crystal & case & functional & remark & ΔE relative to the polar Pca2_1 film [meV per formula unit] \\
\hline
La-doped m-HfO2 (P21/c), 12.5 cat% La, with 3.12% compensating O vacancies & polar-phase (001) in-plane lattice, ε∥ = 0%, this phase in its lowest-energy epitaxial orientation, single quasirandom Hf28La4O62 supercell & r2SCAN meta-GGA & not checked against measurements & -10.1 \\
antipolar orthorhombic (Pbca) Hf0.5Zr0.5O2 with Ba on 6.25% of the cation sites and compensating vacancies on 3.12% of the O sites & clamped to the polar phase's (001) plane at 0% biaxial strain, in its own lowest orientation, one quasi-random Hf15Zr15Ba2O62 cell & r²SCAN+rVV10 & not checked against measurements & -24.8 \\
monoclinic (P21/c) HfO2 with La on 6.25% of the cation sites and compensating vacancies on 1.56% of the O sites & clamped to the polar phase's (001) plane at 0% biaxial strain, in its own lowest orientation, one quasi-random Hf30La2O63 cell & HSE06 on r²SCAN+rVV10 geometries & not checked against measurements & -30.0 \\
P21/c monoclinic phase of ZrO2 with La dopants on 6.25% of cation sites and Nb co-dopants on 6.25% & polar-phase (001) in-plane lattice, ε∥ = +2%, this phase in its lowest-energy epitaxial orientation, single quasirandom Zr28La2Nb2O64 supercell & DFT (PBEsol) & not checked against measurements & -63.0 \\
t-ZrO2:Ga (P42/nmc) with 6.25% Ga on the cation sublattice and 1.56% charge-compensating V_O on the O sublattice & polar-phase (001) in-plane lattice, ε∥ = -2%, this phase in its lowest-energy epitaxial orientation, single quasirandom Zr30Ga2O63 supercell & r²SCAN+rVV10 & this method missed its lab check & -13.6 \\
t-HfO2:Ca (P42/nmc) with 6.25% Ca on the cation sublattice and 3.12% charge-compensating V_O on the O sublattice & polar-phase (001) in-plane lattice, ε∥ = 0%, this phase in its lowest-energy epitaxial orientation, single quasirandom Hf30Ca2O62 supercell & r²SCAN+rVV10 & this method missed its lab check; the tetragonal cell is distorted, and is tetragonal only on average & 2.0 \\